TaBr adsorbed on an aluminum-terminated Al₃Ta(110) slab precovered with 2.9 iodine atoms per nm², 1.4 nm² surface supercell
functional: rev-vdW-DF2
remark: this method missed its lab check on clean surfaces; an adsorbed state may be short-lived
ΔE_f (vs. Ta(s), HBr(g), H₂(g)): -0.80 eV
adsorption energy penalty vs. the clean surface (positive = weaker binding): -0.56 eV